{"compound": "reaction 3/2 [RhCl(CO)2]2(g) + 11/2 SiH3N(CH3)2(g) → Rh3Si4(s) + 11/2 CH3NCH2(g) + 3/2 SiCl2(g) + 6 CO(g) + 11 H2(g)", "method": "r²SCAN+rVV10//rev-vdW-DF2", "remark": "this method missed its lab check, putting depositions too far uphill", "electronic contribution to the reaction energy [eV]": 8.49, "reaction Gibbs energy at 200 °C with all gaseous species at partial pressures of 1 bar [eV]": -3.64, "reaction Gibbs energy at 300 °C with all gaseous species at partial pressures of 1 bar [eV]": -5.80, "reaction Gibbs energy at 400 °C with all gaseous species at partial pressures of 1 bar [eV]": -7.98}
{"compound": "HF adsorption on Si(100)-2×1 with a single Cl on each atom of every dimer", "system": "not dissociated, surface concentration 0.85E14 cm-2", "method": "RPA@PBEsol//r²SCAN+rVV10", "remark": "not checked against measurements", "adsorption energy, defined as E(adsorbate/surface) − E(surface) − E(free adsorbate) [eV]": -0.10}
{"compound": "Σ27 (552)[1-10] symmetric tilt grain boundary in CsCl-type RhAl", "method": "PBEsol + Landauer transport", "remark": "the same calculation in r2SCAN missed its lab check on pure metals' clean boundaries", "specific resistance [fΩ m²]": 3.37, "average reflection probability R [%]": 59.1, "G/A (Landauer) [×10¹⁵ S/m²]": 0.1754}
{"compound": "abstraction NbCl5(g) + SiH3(g) → NbCl4(g) + SiH3Cl(g)", "method": "ωB97X-D3(BJ)", "partial atomic charge (Hirshfeld) on Nb in product 1 [e]": 0.67, "r(Si–Cl) for the bond formed in the second product [Å]": 2.05, "Mayer bond order (MBO) of the newly formed Si–Cl bond in the second product": 1.13, "Hirshfeld charge on Si in the second product [e]": 0.34}
{"compound": "amorphous InGaZnO4", "system": "Ga atom (bonded to 4 O; 3.94 Å from the defect) at an O vacancy holding one H (charge +1; as H on metal; the missing O was bonded to 1 In and 3 Zn; nearest metals Zn at 1.8 Å, Zn at 2.0 Å, In at 2.2 Å, Zn at 2.6 Å and Ga at 3.3 Å)", "method": "LAK on r²SCAN geometries", "remark": "such values missed their lab check; a learned potential made the glass", "⁷¹Ga quadrupole coupling constant (C_Q) [MHz]": 18.2}
{"compound": "α-cristobalite SiO2(101) with 4.9 single silanols per nm²", "system": "HfCl4 adsorbed, 1.63 nm² cell, gas at 10 Pa", "method": "transition-state theory on rev-vdW-DF2//r²SCAN+rVV10", "remark": "not checked against measurements", "common logarithm of the fraction of sites occupied by the intact molecule at equilibrium at 250 °C, disregarding reactions": -5.8}
{"compound": "N(CH3)2* + HCOOH* → HN(CH3)2* + HCOO* on Mo(111)", "method": "r²SCAN+rVV10//rev-vdW-DF2", "remark": "not checked against measurements", "ΔEr (each adsorbed species calculated separately) [eV]": -0.42}
{"compound": "[WOF5]⁻ anion in water", "system": "octahedral, spin multiplicity 1", "method": "ωB97M-V/SMD//B3LYP-D4 with no outer waters", "smallest Wiberg bond order among the W–F bonds": 0.47, "max Wiberg BO for W–F bonds": 0.68, "Wiberg bond index (WBI) of the W–oxo bond": 1.79}
{"compound": "splitting of an adsorbed H2 molecule into 2 H adatoms on I-precovered Ru(0001), I coverage 5.9 nm⁻²", "system": "lateral cell area: 1.02 nm²", "method": "RPBE//rev-vdW-DF2", "energy barrier for the surface reaction from the adsorbed initial state [eV]": 0.10, "reverse reaction barrier with respect to separately adsorbed products [eV]": 0.29, "ETS − E(gas-phase reactant) [eV]": -0.09, "TS energy shift, covered minus clean surface, gas-referenced [eV]": 0.15}
{"compound": "clean (111) surface of copper", "system": "tetraisopropoxohafnium adsorbed on a full inhibitor layer of aniline (bound by aniline → C6H6N* + ½ H2; 5.4 per nm²), 1.48 nm² supercell, gas pressure 10 Pa", "method": "transition-state theory on optB88-vdW//r²SCAN+rVV10", "remark": "not checked against measurements; with estimated vibrations", "common logarithm of the fraction of sites occupied by the intact molecule at equilibrium at 250 °C, disregarding reactions": -6.3}
{"compound": "the reaction 69/4 Mo3Si(s) + Mo(C6H6)2(g) → 23/4 Mo5Si3(s) + 12 Mo2C(s) + 6 H2(g)", "method": "optB88-vdW//rev-vdW-DF2", "remark": "this method missed its lab check, putting depositions too far uphill", "electronic contribution to the reaction energy [eV]": -4.67, "reaction Gibbs energy at 200 °C with all gaseous species at partial pressures of 1 bar [eV]": -9.25, "reaction Gibbs energy at 300 °C with all gaseous species at partial pressures of 1 bar [eV]": -9.89, "reaction Gibbs energy at 400 °C with all gaseous species at partial pressures of 1 bar [eV]": -10.55}
{"compound": "initially bare cubic TaN(100), after adsorbing 10.4 Cl per nm²", "system": "0.77 nm² cell", "method": "r²SCAN+rVV10", "remark": "a rebuilt layer, which a real surface needn't reach; r2SCAN+rVV10's magnetism here may be an artefact; the slab may be too thin; the starting surface has a lower form", "mean Bader charge before the modification, lifted surface Ta bonded to 4 Cl of the added atoms [e]": 1.90, "Bader charge after modification (mean), lifted surface Ta bonded to 4 added Cl [e]": 2.23, "average length of the intact Ta–N back bonds before surface modification (lifted surface Ta bonded to 4 added Cl) [Å]": 2.229, "average length of the intact Ta–N back bonds after surface modification (lifted surface Ta bonded to 4 added Cl) [Å]": 1.961}
{"compound": "layered hexagonal Al0.67Sc0.33N, held flat, with Ti substituted on 6.25% of cation sites and 2.08% of cation sites left vacant for charge compensation", "system": "fully relaxed, single Al28Sc16Ti3N48 SQS", "method": "HSE06 on r²SCAN+rVV10 geometries", "remark": "not checked against measurements", "total energy difference with respect to the wurtzite phase [meV per formula unit]": 33.2}
{"compound": "scandium- and niobium-codoped ZrO2, space group Pbcn (No. 60), cation-site fractions 12.5% Sc and 12.5% Nb", "system": "fully relaxed, single Zr24Sc4Nb4O64 SQS", "method": "r²SCAN+rVV10", "remark": "not checked against measurements", "short lattice constant of the pseudocubic cell [Å]": 4.959, "intermediate pseudo-cubic cell parameter [Å]": 5.179, "longest edge of the pseudocubic cell [Å]": 5.657}
{"compound": "H interstitial (H_i) near the interface, nitrided SiO2 on 4H-SiC polar faces", "system": "4.9 Å into the 4H-SiC from interface 1, the Si face, (0001), of 4H-SiC against nitrided SiO2, bonded to 1 C + 1 Si at charge +1, bonded to 4 Si at charge -1", "method": "DFT-HSE06", "remark": "one site in one model; its depth differs with its charge; this method missed its lab check", "(+1/-1) charge transition level above the VBM of 4H-SiC [eV]": 1.78, "+1/-1 ionization level below the CBM of 4H-SiC [eV]": 1.35, "Fermi level above the amorphous SiO2 VBM at which charge states +1 and -1 have equal formation energy [eV]": 4.28, "EC − Et (+1/-1, a-SiO2) [eV]": 3.19}
{"compound": "CH3NCH2(ads) → CH3NCH(ads) + H(ads) on NiAl(110) with mixed Al/Ni termination", "method": "rev-vdW-DF2", "remark": "this method missed its lab check", "energy barrier for the surface reaction from the adsorbed initial state [eV]": 0.41, "ETS − E(gas-phase reactant) [eV]": -0.74}
{"compound": "gas-phase ion-pair formation e⁻ + GaEt2Cl → GaEt2⁺ + Cl⁻ + e⁻", "method": "ωB97M-V//ωB97X-D3(BJ)", "remark": "not checked against measurements", "thermochemical threshold at 0 K [eV]": 6.90}
{"compound": "the reaction CH2CO* + O* → CHCO* + OH* on Ni(111)", "method": "r²SCAN+rVV10//rev-vdW-DF2", "remark": "the same calculation in rev-vdW-DF2 missed its lab check", "ETS − EIS, with the reactants adsorbed separately as the initial state [eV]": 0.98}
{"compound": "gas-phase dissociative electron attachment e⁻ + CuCl(SMe2) → CuCl⁻ + Me2S", "method": "ωB97M-V//ωB97X-D3(BJ)", "remark": "not checked against measurements", "thermochemical threshold at 0 K [eV]": 0.42}
{"compound": "N on O's site in a stack of amorphous HfO2 between Ti3AlC(001) electrodes", "system": "distance to the outermost electrode plane 8.8 Å, interface 1, in am-HfO2, coordination 3 Hf, sheet density 7.2×10¹³ cm⁻²", "method": "DFT-HSE06", "remark": "one site in one model; includes a wider rearrangement of the stack; run without spin; not checked against measurements", "ΔEf at the gate-electrode Fermi level, N2 and O2 molecules as references [eV]": 3.13}
{"compound": "gas-phase reaction ZrCl4 + H2O → ZrCl3(OH) + HCl", "method": "transition-state theory on CCSD(T)//PBE0-D3(BJ)", "remark": "not checked against measurements; the barrier from the reactants' complex may be much higher", "log10(k_obs/s⁻¹) under pseudo-first-order conditions, 100 Pa co-reactant, 200 °C": 1.3, "log10(k_obs/s⁻¹) under pseudo-first-order conditions, 100 Pa co-reactant, 300 °C": 1.7, "log10(k_obs/s⁻¹) under pseudo-first-order conditions, 100 Pa co-reactant, 400 °C": 2.0}
{"compound": "Cu5As2", "space_group": "Ibam, orthorhombic", "system": "crystal structure from r2SCAN, cell edges c, a, b in order of increasing length", "method": "r²SCAN with spin–orbit coupling", "average Fermi velocity [×10⁵ m/s]": 6.52}
{"compound": "aqueous-phase deprotonation reaction C4H8NO4⁺ → C4H7NO4 + H⁺", "system": "ligand, in any protonation state: L-aspartate", "method": "ωB97M-V/C-PCM//B3LYP-D4 with no outer waters and a literature proton hydration energy", "remark": "the same calculation in ωB97M-V/SMD missed its lab check", "acid dissociation constant (pKa) at 25 °C": -1.3}
{"compound": "AlMe2Cl adsorbed on hydroxylated monoclinic HfO2(-111), with 2.3 terminal OH and 2.3 bridging OH per nm²", "system": "not dissociated, surface concentration 0.76E14 cm-2", "method": "HSE06-D3//r²SCAN+rVV10", "remark": "not checked against measurements", "adsorption energy relative to ½ [AlMe2Cl]2 [eV]": -1.89}